Compound & Space group & Theory & Shear modulus of elasticity [GPa] & Young's modulus [GPa] \\
\hline
monoclinic TeSe₅ & C2, no. 5 & r2SCAN+rVV10 & 12 & 31 \\
tetragonal Ga₂SiTe & I4̄2d, no. 122 & r2SCAN+rVV10 & 36 & 89 \\
trigonal Be₃WMo₂N₆ & P3m1, no. 156 & DFT (r2SCAN) & 190 & 470 \\
cubic HfFe₃Co₄ & Im3̄m, no. 229 & DFT (r2SCAN) & 102 & 258 \\
monoclinic Fe₂VO₅ & C2/c, no. 15 & r2SCAN+U & 90 & 235 \\
Ti2CrAl5 & P4/mmm & DFT (PBEsol) & 83 & 206 \\
alarsite (aluminum arsenate) & - & DFT (r2SCAN) & 27 & 64 \\
tetragonal La₄NiTi₂N₇ & I4mm, no. 107 & DFT (r2SCAN) & 43 & 118 \\